Computed values

## CuAgLu₂Se₄ [Pmn2₁, orthorhombic]
r2SCAN+D4 results
density: 7.51 g/cm³
energy above the convex hull of competing phases: 32 meV atom⁻¹

## Ra2NiPdH6 [I4/mmm]
r2SCAN results
density: 7.40 g/cm³
energy above the convex hull of competing phases: 17 meV atom⁻¹
atomisation energy per atom: 3.01 eV per atom

## KTa3Te6 [R-3]
optB86b-vdW results
density: 6.98 g/cm³
density of states at the Fermi level: 0.505 per eV per atom

## Pt2ScTe4I [P3m1]
r2SCAN+rVV10 results
density: 7.87 g/cm³
energy above the convex hull of competing phases: 132 meV atom⁻¹
atomisation energy per atom: 4.17 eV per atom
density of states at the Fermi level: 0.42 per eV per atom

## sodium tetrafluoroantimonate [P2/c, monoclinic]
r2SCAN results
density: 3.47 g/cm³
energy above the convex hull of competing phases: 62 meV atom⁻¹
atomisation energy per atom: 3.82 eV per atom
measured: NaSbF4 (P21/c): density 3.85 g/cm³ (calculated from measured unit cell, X-ray cell)

## In₂SbP [R3m, rhombohedral]
rev-vdW-DF2 results
density: 5.17 g/cm³
energy above the convex hull of competing phases: 57 meV atom⁻¹
density of states at the Fermi level: 0.06 per eV per atom

## berlinite (aluminum phosphate)
r2SCAN+rVV10 results
density: 2.69 g/cm³
energy above the convex hull of competing phases: -67 meV atom⁻¹
atomisation energy per atom: 6.00 eV per atom
measured: density 2.618 g/cm³ (berlinite, calculated from X-ray cell)

## zirconium tetrachloride [P2₁/c, monoclinic]
r2SCAN+D4 results
density: 2.89 g/cm³
energy above the convex hull of competing phases: 75 meV atom⁻¹
measured: ZrCl4 (P2/c): density 2.8 g/cm³ (specific gravity)

## CaPb2PdO6 [Cmmm]
r2SCAN results
density: 7.83 g/cm³
energy above the convex hull of competing phases: -14 meV atom⁻¹
atomisation energy per atom: 4.31 eV per atom
density of states at the Fermi level: 0.07 per eV per atom

## MgBiO₂Cl [Cmcm, orthorhombic]
r2SCAN results
density: 5.73 g/cm³
energy above the convex hull of competing phases: 121 meV atom⁻¹
atomisation energy per atom: 4.11 eV per atom

## β-tellurium monoiodide [C2/m, monoclinic]
r2SCAN+rVV10 results
density: 5.46 g/cm³
energy above the convex hull of competing phases: 0 meV atom⁻¹
atomisation energy per atom: 2.07 eV per atom
measured: density 5.56 g/cm³ (β, single crystal, X-ray density, X-ray diffraction)

## sodium manganese trifluoride [R3c, rhombohedral]
r2SCAN+U results
density: 3.44 g/cm³
energy above the convex hull of competing phases: -4 meV atom⁻¹
measured: NaMnF3 (Pnma): density 3.48 g/cm³

## MgGa [Cmcm]
r2SCAN results
density: 3.95 g/cm³
energy above the convex hull of competing phases: -22 meV atom⁻¹
atomisation energy per atom: 2.45 eV per atom
density of states at the Fermi level: 0.29 per eV per atom

## CoAc₅Se₄ [R3̄m, rhombohedral]
PBEsol results
density: 8.42 g/cm³
density of states at the Fermi level: 0.45 per eV per atom

## ZnCa₂N₂ [I4/mmm, tetragonal]
r2SCAN+rVV10 results
density: 3.65 g/cm³
energy above the convex hull of competing phases: -113 meV atom⁻¹
atomisation energy per atom: 4.05 eV per atom

## FeSr₂TlO₅ [P4/mmm, tetragonal]
r2SCAN results
density: 6.88 g/cm³
energy above the convex hull of competing phases: 47 meV atom⁻¹
atomisation energy per atom: 4.82 eV per atom

## Th₃BiO₂N₂ [P4̄m2, tetragonal]
r2SCAN results
density: 9.94 g/cm³
energy above the convex hull of competing phases: 52 meV atom⁻¹
atomisation energy per atom: 7.02 eV per atom
density of states at the Fermi level: 0.09 per eV per atom

## Ga₂AcH [P3m1, trigonal]
r2SCAN results
density: 7.79 g/cm³
energy above the convex hull of competing phases: -10 meV atom⁻¹
atomisation energy per atom: 3.55 eV per atom
density of states at the Fermi level: 0.01 per eV per atom

## LiAlP2S6 [P-31c]
r2SCAN+rVV10 results
density: 2.44 g/cm³
energy above the convex hull of competing phases: -25 meV atom⁻¹
atomisation energy per atom: 3.87 eV per atom

## AlZn₂ [P6₃/mmc, hexagonal]
r2SCAN results
density: 5.86 g/cm³
energy above the convex hull of competing phases: 23 meV atom⁻¹
atomisation energy per atom: 2.16 eV per atom
density of states at the Fermi level: 0.25 per eV per atom

## SrGa2S4 [I-4]
r2SCAN results
density: 3.45 g/cm³
atomisation energy per atom: 4.08 eV per atom

## Pb₂SbCl [R3̄m, rhombohedral]
r2SCAN+rVV10 results
density: 7.60 g/cm³
energy above the convex hull of competing phases: 18 meV atom⁻¹
atomisation energy per atom: 3.14 eV per atom
density of states at the Fermi level: 0.00 per eV per atom

## ThCr2Si2-type Ir₂LaSi₂
r2SCAN+rVV10 results
density: 11.00 g/cm³
energy above the convex hull of competing phases: -87 meV atom⁻¹
atomisation energy per atom: 6.93 eV per atom
density of states at the Fermi level: 0.32 per eV per atom

## α-YSF [P4/nmm]
r2SCAN results
density: 4.78 g/cm³
energy above the convex hull of competing phases: -17 meV atom⁻¹
atomisation energy per atom: 6.00 eV per atom
measured: density 4.79 g/cm³ (tetragonal PbFCl type, X-ray density)